With RPBE, we obtain for the (100) surface of AgPd7O12 in P2/m a ΔE_ads(OH) at the RPBE level of 0.98 eV, a ΔE_ads(OOH) at the RPBE level of 4.02 eV and a ΔE_OH* − ΔE_OOH* calculated with RPBE of -3.03 eV.
With RPBE, we obtain for the (110) surface of Mg2Ir5ZnB2 in P4/mbm a ΔE_ads(OH) at the RPBE level of -1.25 eV.
With RPBE, we obtain for Mg14Rh6IrCu21 in R-3 (remark: −1.09 eV on another face) a ΔE_ads(OH) at the RPBE level of -0.64 eV.
With RPBE, we obtain for the (0001) facet of Nb₃Na₂O₆ in P6₃/mcm, no. 193 (slab: large) a ΔE_ads(OH) at the RPBE level of -1.00 eV.
Calculations on AlZnCuPt₄Li in P4/mmm, no. 123 with RPBE (remark: −0.60 eV on another face) yield a ΔE_ads(OH) at the RPBE level of -0.08 eV.
With RPBE, we obtain for the (011) facet of Pd₃NiSi₄ in Pm, no. 6 a ΔE_ads(OH) at the RPBE level of -1.20 eV.
Calculations on the (001) facet of Al₅Cu₂Mn₉ in P4mm, no. 99 (slab: large) with RPBE yield a ΔE_ads(OH) at the RPBE level of -0.84 eV, a ΔE_ads(NH₂) at the RPBE level of -0.60 eV and a ΔE_OH* − ΔE_NH₂* calculated with RPBE of -0.24 eV.
With RPBE, we obtain for the (001) surface of Ti7MoN8 in Cmmm a ΔE_ads(OH) at the RPBE level of -0.67 eV.
Calculations on the (311) facet of Cr₇C₅ in C2/m, no. 12 (slab: large) with RPBE yield a ΔE_ads(OH) at the RPBE level of -0.19 eV, a ΔE_ads(NH) at the RPBE level of -0.12 eV and a ΔE_OH* − ΔE_NH* calculated with RPBE of -0.07 eV.
With RPBE, we obtain for the (001) facet of BiHf₆Mg₂₉N₄ in P2/m, no. 10 a ΔE_ads(OH) at the RPBE level of -1.37 eV, an Ead of Cl using RPBE of -1.71 eV and a DFT-RPBE adsorption energy of atomic chlorine minus that of OH of -0.34 eV.
With RPBE, we obtain for the (101) surface of Mg14InPb in P4/mmm a ΔE_ads(OH) at the RPBE level of -1.53 eV, an Ead of Cl using RPBE of -1.73 eV and a DFT-RPBE adsorption energy of atomic chlorine minus that of OH of -0.20 eV.
Calculations on the (001) facet of Ni₂Cs₃Se₄ in P2₁/m, no. 11 (slab: large) with RPBE (remark: relaxed again into space group Cmcm, with a volume 12% larger than its try's) yield a ΔE_ads(OH) at the RPBE level of 0.42 eV, a ΔE_ads(OOH) at the RPBE level of 3.60 eV and a ΔE_OH* − ΔE_OOH* calculated with RPBE of -3.19 eV.
With RPBE, we obtain for the (100) facet of cubic perovskite NbBaO₃ (slab: large) a ΔE_ads(OH) at the RPBE level of -1.52 eV.
With RPBE, we obtain for the (001) facet of Pd₇CuO₁₂ in P2/m, no. 10 (slab: large) a ΔE_ads(OH) at the RPBE level of 1.21 eV, a ΔE_ads(OOH) at the RPBE level of 4.42 eV and a ΔE_OH* − ΔE_OOH* calculated with RPBE of -3.21 eV.
With RPBE, we obtain for the (001) surface of Cu6Au3Ge in P21/m a ΔE_ads(OH) at the RPBE level of 0.33 eV, an Ead of Cl using RPBE of -0.56 eV and a DFT-RPBE adsorption energy of atomic chlorine minus that of OH of -0.88 eV.
Calculations on the (0001) facet of ilmenite BiNaO₃ in R3̄, no. 148 (slab: large) with RPBE (remark: relaxed again to a volume 10% larger than its try's) yield a ΔE_ads(OH) at the RPBE level of 2.44 eV.
With RPBE, we obtain for the (110) facet of NbHf₅Sc₂N₈ in I4/mmm, no. 139 a ΔE_ads(OH) at the RPBE level of -1.50 eV, a ΔE_ads(CO) at the RPBE level of -1.29 eV and a ΔE_OH* − ΔE_CO* calculated with RPBE of -0.22 eV.
With RPBE, we obtain for the (001) facet of Ag₃As₂O₇ in Pnma, no. 62 (slab: large) (remark: relaxed again to an a axis 21% longer than its try's) a ΔE_ads(OH) at the RPBE level of 1.69 eV.
Calculations on the (111) facet of Zn₂Ni₂₀MoB₆ in Fm3̄m, no. 225 with RPBE yield a ΔE_ads(OH) at the RPBE level of 0.06 eV and a DFT-RPBE adsorption energy of atomic hydrogen minus that of OH of -0.42 eV.
With RPBE, we obtain for the (11-2) surface of Y2C2Te in C2/m a ΔE_ads(OH) at the RPBE level of -1.34 eV, a ΔE_ads(H₂O) at the RPBE level of -0.65 eV and a ΔE_OH* − ΔE_H₂O* calculated with RPBE of -0.69 eV.
Calculations on the (001) facet of Hg₂Rh₄Mg₅ in I4/mmm, no. 139 with RPBE (remark: relaxed again to a c axis 10% longer than its try's) yield a ΔE_ads(OH) at the RPBE level of 1.07 eV.
Calculations on the (110) surface of Ni4SnSb12 in Im-3 with RPBE yield a ΔE_ads(OH) at the RPBE level of 0.31 eV, a ΔE_ads(OOH) at the RPBE level of 3.73 eV and a ΔE_OH* − ΔE_OOH* calculated with RPBE of -3.43 eV.
With RPBE, we obtain for the (001) facet of Ga₄NbZr in Cmcm, no. 63 a ΔE_ads(OH) at the RPBE level of -0.75 eV.
Calculations on the (011̄2) facet of Bi₈AuIr₃ in R3̄, no. 148 with RPBE yield a ΔE_ads(OH) at the RPBE level of 0.40 eV, a ΔE_ads(OOH) at the RPBE level of 3.68 eV and a ΔE_OH* − ΔE_OOH* calculated with RPBE of -3.27 eV.
With RPBE, we obtain for the (001) facet of Ir₆Ru₄Sb₁₁Te₉ in P1, no. 1 a ΔE_ads(OH) at the RPBE level of 0.98 eV, a ΔE_ads(OOH) at the RPBE level of 4.02 eV and a ΔE_OH* − ΔE_OOH* calculated with RPBE of -3.03 eV.
With RPBE, we obtain for the (001) surface of Fe3CuAl4 in P4/mmm (slab: large) a ΔE_ads(OH) at the RPBE level of -1.40 eV.
With RPBE, we obtain for the (0001) facet of TlAu₂Nb₄CN in R3m, no. 160 a ΔE_ads(OH) at the RPBE level of 0.63 eV.
Calculations on the (001) surface of Cs2Rh3Se4 in Fmmm (slab: large) with RPBE (remark: relaxed again to a c axis 13% longer than its try's) yield a ΔE_ads(OH) at the RPBE level of 1.53 eV, a ΔE_ads(OOH) at the RPBE level of 4.36 eV and a ΔE_OH* − ΔE_OOH* calculated with RPBE of -2.83 eV.
Calculations on the (101) facet of GaNiSi in P4/nmm, no. 129 with RPBE yield a ΔE_ads(OH) at the RPBE level of -0.69 eV.
Calculations on the (001) facet of Ga₃Ni₈LiO₁₆ in P4̄m2, no. 115 with RPBE yield a ΔE_ads(OH) at the RPBE level of 1.06 eV, a ΔE_ads(OOH) at the RPBE level of 3.85 eV and a ΔE_OH* − ΔE_OOH* calculated with RPBE of -2.79 eV.